DFT results

Calculations on the reaction Ru(dmbd)(CO)3* → Ru(dmbd)(CO)2* + CO* on Ru(0001) precovered with 3.8 CO per nm² (1.59 nm² cell, dmbd: 2,3-dimethylbutadiene) with harmonic transition-state theory on optB88-vdW//rev-vdW-DF2 (remark: the same calculation in rev-vdW-DF2 missed its lab check on clean surfaces' barriers; a ligand is bound by another atom than usual; an adsorbed state may be short-lived; may be too fast, as any rise to the separated fragments isn't counted) yield a log10 of the forward rate constant in s⁻¹ (200 °C) of 9.1, a log10 of the forward rate constant in s⁻¹ (300 °C) of 9.8 and a log10 of the forward rate constant in s⁻¹ (400 °C) of 10.3.

Calculations on the elementary step SiH(CH3)3* → Si(CH3)3* + H* on Cl-covered Ir(111) with 7.8 preadsorbed Cl atoms per nm² (slab area 1.03 × 10⁻¹⁴ cm² per cell) with harmonic transition-state theory on r2SCAN+rVV10//rev-vdW-DF2 (remark: the same calculation in rev-vdW-DF2 missed its lab check on clean surfaces' barriers; the search may have missed a lower arrangement of the layer; may be too fast, as any rise to the separated fragments isn't counted) yield a log10 of the forward rate constant in s⁻¹ (200 °C) of 7.5, a log10 of the forward rate constant in s⁻¹ (300 °C) of 8.0 and a log10 of the forward rate constant in s⁻¹ (400 °C) of 8.3.

With harmonic transition-state theory on rev-vdW-DF2, we obtain for adsorbed H2O2 → adsorbed OOH + adsorbed H on Rh(111) bearing 2.5 Me-amd ligands per nm² (1.57 nm² cell, Me-amd: N,N'-dimethylacetamidinate) (remark: this method missed its lab check on clean surfaces' barriers; may be too fast, as any rise to the separated fragments isn't counted; a reactant or product has no intact minimum) a log10 of the forward rate constant in s⁻¹ (200 °C) of 8.6, a log10 of the forward rate constant in s⁻¹ (300 °C) of 9.2 and a log10 of the forward rate constant in s⁻¹ (400 °C) of 9.7.

With harmonic transition-state theory on rev-vdW-DF2, we obtain for the reaction Si2H6* → 2 SiH3* on Ni/Si-terminated NiSi(111) precovered with 1.9 (Cp) per nm² (1.54 nm² cell) (remark: this method missed its lab check on clean surfaces' barriers; only an estimate, as no saddle converged) a log10 of the forward rate constant in s⁻¹ (200 °C) of 4.9, a log10 of the forward rate constant in s⁻¹ (300 °C) of 5.8, a log10 of the forward rate constant in s⁻¹ (400 °C) of 6.5, a log10 of the backward rate constant in s⁻¹ (300 °C, per site at unit coverages) of -6.2 and a log10 of the reaction probability per collision from the gas (300 °C, if the layer doesn't block it) of -5.3.

Calculations on the reaction CH2N* → HCN* + H* on Al-terminated NiAl(100) with harmonic transition-state theory on rev-vdW-DF2 (remark: this method missed its lab check on barriers; the barrier may be too low, as DFT didn't follow the whole path) yield a log10 of the forward rate constant in s⁻¹ (200 °C) of 7.3, a log10 of the forward rate constant in s⁻¹ (300 °C) of 8.3, a log10 of the forward rate constant in s⁻¹ (400 °C) of 9.1 and a log10 of the backward rate constant in s⁻¹ (300 °C, per site at unit coverages) of 5.3.

With harmonic transition-state theory on optB88-vdW//rev-vdW-DF2, we obtain for the reaction Si2H6* → 2 SiH3* on Si-terminated NiSi2(111) precovered with 1.7 PF3 per nm² (1.15 nm² cell) (remark: the same calculation in rev-vdW-DF2 missed its lab check on clean surfaces' barriers; only an estimate, as no saddle converged) a log10 of the forward rate constant in s⁻¹ (200 °C) of 2.7, a log10 of the forward rate constant in s⁻¹ (300 °C) of 4.2, a log10 of the forward rate constant in s⁻¹ (400 °C) of 5.3 and a log10 of the reaction probability per collision from the gas (300 °C, if the layer doesn't block it) of -6.4.

Calculations on Al(CH3)2ClF(ads) → Al(CH3)2F(ads) + Cl(ads) on Al-terminated D023-ZrAl3(110) with harmonic transition-state theory on rev-vdW-DF2 (remark: this method missed its lab check on barriers; the barrier may be too low, as DFT didn't follow the whole path) yield a log10 of the forward rate constant in s⁻¹ (200 °C) of 7.2, a log10 of the forward rate constant in s⁻¹ (300 °C) of 8.2, a log10 of the forward rate constant in s⁻¹ (400 °C) of 8.8 and a log10 of the backward rate constant in s⁻¹ (300 °C, per site at unit coverages) of 7.8.

Calculations on CH3C(CH2)N* → CH3C(CH)N* + H* on Al/Cu-terminated θ-CuAl2(101) with harmonic transition-state theory on RPBE//rev-vdW-DF2 (remark: the surface itself rearranges) yield a log10 of the forward rate constant in s⁻¹ (200 °C) of 0.1, a log10 of the forward rate constant in s⁻¹ (300 °C) of 2.3, a log10 of the forward rate constant in s⁻¹ (400 °C) of 3.9 and a log10 of the backward rate constant in s⁻¹ (300 °C, per site at unit coverages) of 2.3.

Calculations on the reaction MoOI4* → MoOI3* + I* on Mo/Si-terminated tetragonal MoSi2(110) with harmonic transition-state theory on optB88-vdW//rev-vdW-DF2 (remark: the same calculation in rev-vdW-DF2 missed its lab check on barriers) yield a log10 of the forward rate constant in s⁻¹ (200 °C) of 11.3, a log10 of the forward rate constant in s⁻¹ (300 °C) of 11.5, a log10 of the forward rate constant in s⁻¹ (400 °C) of 11.6, a log10 of the backward rate constant in s⁻¹ (300 °C, per site at unit coverages) of 6.2 and a log10 of the reaction probability per collision from the gas (300 °C) of 0.0.

Calculations on the reaction Mo(PhEt)2* → Mo(PhEt)* + PhEt* on Mo(110) precovered with 4.6 H per nm² (1.75 nm² cell, PhEt: ethylbenzene) with harmonic transition-state theory on optB88-vdW//rev-vdW-DF2 (remark: the same calculation in rev-vdW-DF2 missed its lab check on clean surfaces' barriers; the path may rise further; only an estimate, as no saddle converged; may be too fast, as any rise to the separated fragments isn't counted) yield a log10 of the forward rate constant in s⁻¹ (200 °C) of -0.8, a log10 of the forward rate constant in s⁻¹ (300 °C) of 1.5 and a log10 of the forward rate constant in s⁻¹ (400 °C) of 3.0.

With harmonic transition-state theory on rev-vdW-DF2, we obtain for the conversion of cyclo[CH(SiI2)CHCHCHCH]* to cyclo[CH(SiI)CHCHCHCH]* plus I* on the (021)-oriented, Si-terminated C49-TiSi2 slab (axes a < c < b) (remark: this method missed its lab check on barriers) a log10 of the forward rate constant in s⁻¹ (200 °C) of 12.0, a log10 of the forward rate constant in s⁻¹ (300 °C) of 12.3, a log10 of the forward rate constant in s⁻¹ (400 °C) of 12.4 and a log10 of the backward rate constant in s⁻¹ (300 °C, per site at unit coverages) of 3.1.

With harmonic transition-state theory on RPBE//rev-vdW-DF2, we obtain for the reaction Al(CH3CH(CH2)CH3)F* → Al(CH3CH(CH2)CH3)* + F* on Al-terminated Ni2Al3(10-11) a log10 of the forward rate constant in s⁻¹ (200 °C) of 11.1, a log10 of the forward rate constant in s⁻¹ (300 °C) of 11.4, a log10 of the forward rate constant in s⁻¹ (400 °C) of 11.6 and a log10 of the backward rate constant in s⁻¹ (300 °C, per site at unit coverages) of 8.3.

With harmonic transition-state theory on RPBE//rev-vdW-DF2, we obtain for the reaction AlH(CH3)2* → Al(CH3)2* + H* on Al-terminated γ-TiAl(110) precovered with 17.5 Al per nm² (slab area 1.37 × 10⁻¹⁴ cm² per cell) (remark: an adsorbed state may be short-lived) a log10 of the forward rate constant in s⁻¹ (200 °C) of 8.7, a log10 of the forward rate constant in s⁻¹ (300 °C) of 9.6, a log10 of the forward rate constant in s⁻¹ (400 °C) of 10.3 and a log10 of the backward rate constant in s⁻¹ (300 °C, per site at unit coverages) of 11.5.